Calculated properties

With r2SCAN+rVV10, we obtain for initially clean monoclinic HfO$_{2}$($\bar{1}$11) with 6.9 HBr per nm² adsorbed (surface unit cell of 1.31 nm²) (remark: a rebuilt layer, which a real surface needn't reach) a Q$_{Bader}$ (mean, before modification) of surface Hf that ends up bonded to 1 added Br of 2.69 e, a mean QTAIM (Bader) atomic charge of surface Hf in the modified surface, 1 added Br attached of 2.67 e, an average initial length of the Hf–O back bonds left unbroken by the modification, for surface Hf atoms that bond to 1 added Br of 2.163 Å and a mean interatomic distance along intact Hf–O back bonds in the modified surface, for surface Hf binding 1 added Br of 2.130 Å.
With r2SCAN+rVV10, we obtain for Si(110), with one H on each top Si atom, after adsorbing 1.6 HCl per nm² (1.25 nm² cell) (remark: a rebuilt layer, which a real surface needn't reach) an initial mean Bader charge on lifted surface Si with 2 bonds to added Cl of 0.67 e and a mean Bader charge after the modification, lifted surface Si bonded to 2 Cl of the added atoms of 2.00 e.